First-principles data

According to r²SCAN, an O atom (bonded to 1 In and 2 Ga; 3.01 Å from the defect) at an O vacancy (charge +2; the missing O was bonded to 1 In, 1 Ga and 2 Zn; nearest metals In at 2.4 Å, Zn at 2.5 Å, Zn at 2.8 Å, Ga at 3.0 Å and Ga at 3.3 Å) in amorphous In-Ga-Zn-O (In:Ga:Zn = 1:3:2) (remark: such values missed their lab check; a learned potential made the glass) has a NQCC C_Q for ¹⁷O of 4.38 MHz and a quadrupolar asymmetry parameter η_Q of 0.43.

At the r²SCAN level, an O atom (bonded to 1 In and 3 Zn; 3.09 Å from the defect) at interstitial H (charge -1; as H on metal; nearest metals Zn at 1.7 Å, Zn at 1.7 Å, Zn at 2.6 Å, Zn at 2.6 Å and Zn at 2.7 Å) in amorphous In-Zn oxide (In:Zn = 1:3) (remark: such values missed their lab check; a learned potential made the glass; usually not the lowest form at this charge) shows a NQCC C_Q for ¹⁷O of -1.76 MHz and a quadrupolar asymmetry parameter η_Q of 0.87.